trigonal ordered W₀.₅Mo₀.₅SeTe (space group P3m1, trigonal)
functional: optB88-vdW
formation energy: -0.30 eV atom⁻¹